CoFe, (110) film, about 12 Å thick / DFT-LDA / work function 5.23 eV
Sn2CuAu(0 0 1) surface (space group Pnnm, No. 58), 8.6 Å film / DFT-LDA / work function 4.58 eV
Li2CrF6 (space group P42/mnm), (100) surface, 4.6 Å film / GGA-PBEsol / work function 7.54 eV
Nb2CrCN2(0 1 0) surface (space group Imm2, No. 44), 8.6 Å film / GGA-PBEsol / work function 3.54 eV